{"formula": "rock-salt GaN", "sg": "Fm-3m", "case": "(110) surface, 13.4 Å film", "xc": "GGA-PBEsol", "computed band gap [eV]": 0.00, "observed": "bulk GaN (hexagonal): band gap 3.4 eV (298 K, direct, approximate)"}
{"formula": "PbSnGa6Pt4Ba4", "sg": "P1", "xc": "DFT-LDA", "density of states within about 0.4 eV of the Fermi level [states/eV per atom]": 0.517}
{"formula": "Ru3Sc3BP2", "sg": "P-62m", "xc": "r²SCAN", "density of states within about 0.4 eV of the Fermi level [states/eV per atom]": 0.224}
{"formula": "Mo2ZrHfO10", "sg": "P-1", "xc": "GGA-PBEsol", "remark": "doubtful: it relaxed to a cell whose proportions differ from the given one's by over 8%", "mean electronic relative permittivity": 3.903, "long-wavelength refractive index (mean over directions)": 1.976}
{"formula": "Si2GeSn", "sg": "Fmm2", "case": "In_Si, site fraction 1/16", "xc": "WC", "remark": "doubtful: it includes the strain energy of another functional's geometry", "substitution energy [eV]": 0.31}
{"formula": "Al5P2Sb3", "sg": "I-4m2", "case": "(100) surface, 8.3 Å film", "xc": "r²SCAN", "surface energy [J/m²]": 0.69}
{"formula": "TiCl2 (titanium dichloride)", "sg": "Cm", "xc": "HSE06+D3", "volume [Å³ per atom]": 19.1}
{"formula": "(100)-oriented SnScBa surface", "sg": "P4/nmm", "case": "9.9 Å thick", "xc": "GGA-PBEsol", "surface energy [J/m²]": 0.83}
{"formula": "Sc4As2SeS", "sg": "P2/m", "case": "N_i[0], simulation box of 32 atoms", "xc": "GGA-PBEsol", "density of states within about 0.4 eV of the Fermi level [states/eV per atom]": 0.362}
{"formula": "Ir6Hf2B", "sg": "Fm-3m", "xc": "sX-LDA", "density of states within about 0.4 eV of the Fermi level [states/eV per atom]": 0.369}
{"formula": "TiAg2K2S4", "sg": "C222", "case": "O_i[0], 36-atom supercell, elemental reference states", "xc": "DFT-LDA", "remark": "doubtful: it includes the strain energy of another functional's geometry", "defect formation energy [eV]": -1.29}
{"formula": "Zn2Cu7", "case": "(10-10) film, thickness ≈ 12 Å, Ag substituted for the outermost Cu", "xc": "rev-vdW-DF2", "density of states within about 0.2 eV of the Fermi level [states/eV per atom]": 0.350}